Simulation summary

Mn8CoNi3Al4 in P-43m by PET-OMat-S (machine-learned potential) → B$_{0}$ 121 GPa
TiHfTaSe$_{6}$ in P3m1, neutral interstitial H atom, relative to the pure elements, supercell of 36 atoms by r2SCAN-L (remark: doubtful: it includes the strain energy of another functional's geometry) → defect formation enthalpy ΔH$_{f}$ 0.78 eV
Ta$_{2}$Co$_{6}$B in Fm$\bar{3}$m, N atom occupying a B lattice site, substituted fraction x = 1/4 by SevenNet-0 (machine-learned potential) → substitution energy E$_{sub}$ 0.92 eV
PdAg$_{4}$Sn in C2/m, (010) surface plane, 6.4-Å-thick slab by PBEsol → density of states N(E) averaged over approximately E$_{F}$ ± 0.2 eV 0.361 states/eV per atom
RuCo6 in R-3 by r2SCAN+rVV10 → magnetization M 1.80 μ_B/atom
cubic perovskite BaNbO$_{3}$, Gd atom occupying a Nb lattice site, substituted fraction x = 1/7 by PBEsol (remark: doubtful) → substitution energy E$_{sub}$ -1.38 eV
HfSe3 in P21/m, V substituting for Hf, 1 in 8 by rVV10 → unit-cell parameter a 5.420 Å, b-axis lattice constant 3.735 Å, c-axis length 9.517 Å, average of the 8 shortest interatomic distances from the doping site 2.682 Å, relative change in mean atomic volume -2.035 %
Mg$_{2}$CrCo$_{3}$S$_{8}$ in R$\bar{3}$m, Zn atom occupying a Co lattice site, substituted fraction x = 1/6 by HSE06 (remark: not the ground state; doubtful: it includes the strain energy of another functional's geometry) → substitution energy E$_{sub}$ 1.26 eV
CrZn$_{3}$Ir$_{5}$ in Imm2 by MGGAC → density of states N(E) averaged over approximately E$_{F}$ ± 0.4 eV 0.608 states/eV per atom, degree of spin polarisation around E$_{F}$ 9.76 %, largest single-site spin moment (m$_{max}$) 2.809 μ_B
V$_{3}$Te$_{2}$ in I4/mmm, freestanding sheet, 3 ML by HSE06+D3(BJ) → calculated bandgap 0.00 eV
Cd$_{2}$Zn$_{5}$S$_{7}$ in Cm, Mg atom occupying a Cd lattice site (site 1 of 2), substituted fraction x = 1/4 by r2SCAN+D3(BJ) → calculated largest spacing between adjacent energy levels near the Fermi level 2.391 eV, calculated E$_{gap}$ (HOMO-LUMO) 2.391 eV
ceria (cerium dioxide) in Fm$\bar{3}$m, (111) surface plane, 15.6-Å-thick slab by r²SCAN → calculated bandgap 2.15 eV [experiment: bulk CeO2 (Fm-3m): band gap = 3.2 eV (bulk)]
MgCu$_{3}$Zn$_{9}$ in P$\bar{1}$, neutral antisite Mg on the Cu sublattice (next to 2 Cu and 8 Zn), 26 atoms per supercell by r²SCAN → density of states N(E) averaged over approximately E$_{F}$ ± 0.4 eV 0.291 states/eV per atom
BaCa$_{2}$Br$_{6}$ in P$\bar{3}$1m, (11$\bar{2}$0) surface plane, 14.7-Å-thick slab by vdW-DF2 → electron affinity 3.26 eV
CdPo (cadmium polonide) in F$\bar{4}$3m by TASK → calculated lowest direct bandgap 0.488 eV
TeS2 in C2, sheet, 2 layers by LDA → electron affinity 4.26 eV
La$_{6}$SnP$_{2}$Se$_{3}$ in P$\bar{1}$ by HSE06 → density of states N(E) averaged over approximately E$_{F}$ ± 0.4 eV 0.296 states/eV per atom
ZrIr$_{2}$Co in C2/m by HSE06 (remark: doubtful: a missing or small moment may come from starting with too little spin, or none) → density of states N(E) averaged over approximately E$_{F}$ ± 0.4 eV 0.504 states/eV per atom
ZrTiMo$_{2}$Ge$_{2}$ in Pmn2$_{1}$ by PET-OMat-S (machine-learned potential) → Hill shear modulus 91.30 GPa, aggregate Young's modulus Y (VRH) 231.5 GPa, Γ-point frequency of the computational cell's topmost phonon branch 310.8 cm⁻¹, enthalpy of mixing ΔH$_{mix}$ from the Pnma end members ZrMoGe and TiMoGe 10.41 meV/atom, VRH Poisson's ratio 0.268, longitudinal wave velocity of the polycrystalline aggregate 6.063 km/s
RbLiZnO$_{2}$ in C2/m, S atom occupying an O lattice site (3-fold site), 12.5% S-doped by HSE06 → calculated largest spacing between adjacent energy levels near the Fermi level 3.675 eV, calculated E$_{gap}$ (HOMO-LUMO) 3.675 eV
CaCo$_{2}$SiGe in I4mm, Zn atom occupying a Si lattice site, substituted fraction x = 1/5 by LDA → density of states N(E) averaged over approximately E$_{F}$ ± 0.4 eV 0.566 states/eV per atom
B2NP in Pmn21, (100) surface, 7.2 Å film by PET-MAD-S 1.6 (machine-learned potential) → surface energy per unit area 0.26 J/m2
Sc4Hf3TaN8 in R-3m by HSE06 → density of states N(E) averaged over approximately E$_{F}$ ± 0.4 eV 0.206 states/eV per atom
Ba$_{3}$SnS$_{4}$ in Pmm2, neutral S vacancy defect (next to 6 Ba), 32 atoms per supercell by HSE06 (remark: doubtful: the moment doesn't fit the electron count, so bands are partly filled on this k-mesh) → calculated largest spacing between adjacent energy levels near the Fermi level 0.685 eV, calculated E$_{gap}$ (HOMO-LUMO) 0.000 eV, cell spin magnetic moment 1.499 μ_B, largest single-site spin moment (m$_{max}$) 0.060 μ_B
La$_{3}$Ir$_{2}$PtSn$_{3}$ in P$\bar{6}$2m by PBEsol → lowest zone-center optical phonon frequency (negative if imaginary) 71.40 cm⁻¹
Ga$_{4}$Al$_{3}$Sb$_{7}$ in R3, neutral interstitial Cu atom, relative to the pure elements, supercell of 28 atoms by r2SCAN+rVV10 (remark: doubtful: it includes the strain energy of another functional's geometry) → defect formation enthalpy ΔH$_{f}$ 1.87 eV
Hf$_{2}$CrB$_{6}$ in P6/mmm, (10$\bar{1}$0) surface plane, 9.2-Å-thick slab by PBEsol (remark: doubtful) → magnetization M 0.09 μ_B/atom
Zr3CAs in Cmcm, P substituting for As, 1 in 6 by PET-OMat-S (machine-learned potential) → substitution energy E$_{sub}$ -0.47 eV
Au$_{2}$Ag in Cmcm, (100) surface plane, 4.1-Å-thick slab by r2SCAN+D3(BJ) → surface energy per unit area 1.41 J/m2
Ba2Mg3Zn in R-3m, neutral H interstitial, 24-atom cell, from the pure elements by HSE06 (remark: doubtful: it includes the strain energy of another functional's geometry) → defect formation enthalpy ΔH$_{f}$ -0.40 eV
SrRh$_{2}$Sn$_{2}$ in Cmme, Bi atom occupying a Sn lattice site (5-fold site), substituted fraction x = 1/12 by r2SCAN+SOC → density of states N(E) averaged over approximately E$_{F}$ ± 0.4 eV 0.574 states/eV per atom
HgMg$_{3}$Te$_{4}$ in Pmm2 by WC → formation enthalpy -0.66 eV atom⁻¹